First-principles data

r2SCAN+U predicts that Ca5V2O10 (space group P21/c) has a density ρ of 2.99 g/cc and a ΔE vs. competing phases of 69 meV/atom.
r2SCAN+rVV10 gives Mg4ZnSe5 (space group I-4) a density ρ of 3.66 g/cc and a cohesive energy per atom of 3.56 eV atom⁻¹.
r2SCAN+rVV10 gives Li2V7Si4S16 (space group P1) a density ρ of 3.15 g/cc, a ΔE vs. competing phases of 32 meV/atom and a cohesive energy per atom of 4.78 eV atom⁻¹.
r2SCAN meta-GGA predicts that Fe2MnGa (space group P4/nmm) has a density ρ of 7.35 g/cc, a ΔE vs. competing phases of 180 meV/atom, a cohesive energy per atom of 3.81 eV atom⁻¹ and an electronic DOS g(EF) of 0.64 per eV per atom.
r2SCAN meta-GGA gives FeB-type YNi a density ρ of 6.10 g/cc, a ΔE vs. competing phases of -27 meV/atom, a cohesive energy per atom of 4.76 eV atom⁻¹ and an electronic DOS g(EF) of 0.70 per eV per atom.
r2SCAN+rVV10 predicts that Bi3Se4 (space group R-3m) has a density ρ of 7.67 g/cc, a ΔE vs. competing phases of 75 meV/atom, a cohesive energy per atom of 2.96 eV atom⁻¹ and an electronic DOS g(EF) of 0.37 per eV per atom.
r2SCAN meta-GGA predicts that ScTiRu4Al4 (space group Cmmm) has a density ρ of 6.97 g/cc, a ΔE vs. competing phases of 14 meV/atom, a cohesive energy per atom of 5.59 eV atom⁻¹ and an electronic DOS g(EF) of 0.37 per eV per atom.
HSE06 hybrid DFT predicts that Ga23TaB8N32 (space group P1) has a density ρ of 5.73 g/cc.
r2SCAN meta-GGA gives BaPdSe (space group P213) a density ρ of 6.60 g/cc, a ΔE vs. competing phases of 294 meV/atom and a cohesive energy per atom of 4.19 eV atom⁻¹.
r2SCAN meta-GGA predicts that Lu2MgHfAs4 (space group I4/mmm) has a density ρ of 8.13 g/cc, a ΔE vs. competing phases of 27 meV/atom, a cohesive energy per atom of 4.81 eV atom⁻¹ and an electronic DOS g(EF) of 0.07 per eV per atom.
r2SCAN meta-GGA gives Li8Sr2Al2Sb2Se5 (space group R-3m) a density ρ of 3.57 g/cc, a ΔE vs. competing phases of 24 meV/atom and a cohesive energy per atom of 3.46 eV atom⁻¹.
r2SCAN meta-GGA gives Ca4Sc2Ir3O4 (space group I4/mmm) a density ρ of 7.75 g/cc, a cohesive energy per atom of 5.97 eV atom⁻¹ and an electronic DOS g(EF) of 0.142 per eV per atom.